{"compound": "TaCo", "space_group": "Cmcm", "system": "(010) surface, 12.4 Å film", "method": "PBEsol", "density of states N(E) averaged over approximately EF ± 0.2 eV [states/eV per atom]": 1.187}
{"compound": "tetragonal Mg4Pd5Au", "space_group": "P4/mmm, no. 123", "method": "PBEsol", "density of states N(E) averaged over approximately EF ± 0.2 eV [states/eV per atom]": 0.296}
{"compound": "MnFe2Ni3", "space_group": "C2/m", "system": "(100) surface, 3.7 Å film", "method": "r2SCAN+rVV10", "density of states N(E) averaged over approximately EF ± 0.2 eV [states/eV per atom]": 0.673, "DOS spin polarization near EF [%]": -55.39, "maximum local spin moment [μB]": 3.629}
{"compound": "BaRhB", "space_group": "P4/nmm", "method": "HSE06", "density of states N(E) averaged over approximately EF ± 0.2 eV [states/eV per atom]": 0.290}
{"compound": "ScAu3", "space_group": "Pmmn", "system": "(100) surface, 9.6 Å film", "method": "r²SCAN", "density of states N(E) averaged over approximately EF ± 0.2 eV [states/eV per atom]": 0.425}
{"compound": "tetragonal LaRhNiSnAs", "space_group": "P4/nmm, no. 129", "method": "optPBE-vdW", "density of states N(E) averaged over approximately EF ± 0.2 eV [states/eV per atom]": 0.624}
{"compound": "rhombohedral VGaO2(11-20) surface", "space_group": "R-3m, no. 166", "system": "8.3 Å thick layer", "method": "PBEsol", "density of states N(E) averaged over approximately EF ± 0.2 eV [states/eV per atom]": 0.310}
{"compound": "cubic AuZnGe(110) surface", "space_group": "F-43m, no. 216", "system": "10.7 Å thick layer", "method": "PBEsol", "density of states N(E) averaged over approximately EF ± 0.2 eV [states/eV per atom]": 0.275}
{"compound": "LaGa3", "space_group": "C2/m", "method": "TM", "density of states N(E) averaged over approximately EF ± 0.2 eV [states/eV per atom]": 0.232}
{"compound": "Ti4Co3", "space_group": "P63/m", "system": "(0001) surface, 10.5 Å film", "method": "optB86b-vdW", "density of states N(E) averaged over approximately EF ± 0.2 eV [states/eV per atom]": 1.028}
{"compound": "hexagonal Ti2TaZn6(10-10) surface", "space_group": "P6/mmm, no. 191", "system": "12.6 Å thick layer", "method": "PBEsol", "density of states N(E) averaged over approximately EF ± 0.2 eV [states/eV per atom]": 0.961}
{"compound": "hexagonal CaY2Cu6(10-10) surface", "space_group": "P6/mmm, no. 191", "system": "6.3 Å thick layer", "method": "HSE06", "remark": "doubtful", "density of states N(E) averaged over approximately EF ± 0.2 eV [states/eV per atom]": 0.589}
{"compound": "Rh2Pt", "space_group": "P-3m1", "system": "(0001) surface, 19.9 Å film", "method": "PBEsol", "density of states N(E) averaged over approximately EF ± 0.2 eV [states/eV per atom]": 1.659}
{"compound": "cubic RhCoZnAl(110) surface", "space_group": "F-43m, no. 216", "system": "8.2 Å thick layer", "method": "LDA", "density of states N(E) averaged over approximately EF ± 0.2 eV [states/eV per atom]": 1.039, "maximum local spin moment [μB]": 0.917}
{"compound": "tetragonal In2SbSe(110) surface", "space_group": "P4/mmm, no. 123", "system": "8.9 Å thick layer", "method": "r²SCAN", "remark": "doubtful", "density of states N(E) averaged over approximately EF ± 0.2 eV [states/eV per atom]": 0.233}
{"compound": "tetragonal TaAs2", "space_group": "I4/mmm, no. 139", "method": "HSE06", "density of states N(E) averaged over approximately EF ± 0.2 eV [states/eV per atom]": 0.373, "mean carrier speed at the Fermi energy [10⁵ m/s]": 10.43}
{"compound": "Ti3Mo3Al2", "space_group": "R32", "system": "(10-10) surface, 6.1 Å film", "method": "HSE06", "density of states N(E) averaged over approximately EF ± 0.2 eV [states/eV per atom]": 0.603}
{"compound": "Mg4Pt2GaGe", "system": "thin (11-20)-oriented layer, thickness: approx. 11 Å, indexing: ordered cell, substitution: Ag for outermost Mg", "method": "r²SCAN", "remark": "doubtful", "density of states N(E) averaged over approximately EF ± 0.2 eV [states/eV per atom]": 0.458}
{"compound": "rhombohedral Sc4Ru2PdGa", "space_group": "R-3m, no. 166", "method": "HSEsol", "density of states N(E) averaged over approximately EF ± 0.2 eV [states/eV per atom]": 0.301}
{"compound": "Mg6Ga2N", "space_group": "Fm-3m", "system": "(111) surface, 19.8 Å film", "method": "PBEsol", "density of states N(E) averaged over approximately EF ± 0.2 eV [states/eV per atom]": 0.401}
{"compound": "trigonal BaMgAu2Al2(11-20) surface", "space_group": "P-3m1, no. 164", "system": "6.7 Å thick layer", "method": "HSE06", "density of states N(E) averaged over approximately EF ± 0.2 eV [states/eV per atom]": 0.561}
{"compound": "IrGaAl4", "space_group": "I41/amd", "system": "(010) surface, 4.2 Å film", "method": "r2SCAN+rVV10+SOC", "density of states N(E) averaged over approximately EF ± 0.2 eV [states/eV per atom]": 0.438}
{"compound": "hexagonal Zr2NiAsP(11-20) surface", "space_group": "P63/mmc, no. 194", "system": "7.6 Å thick layer", "method": "PBEsol", "density of states N(E) averaged over approximately EF ± 0.2 eV [states/eV per atom]": 0.664}
{"compound": "trigonal Ir2Cu3Al3(11-20) surface", "space_group": "P3m1, no. 156", "system": "8.3 Å thick layer", "method": "HSE06", "density of states N(E) averaged over approximately EF ± 0.2 eV [states/eV per atom]": 0.282}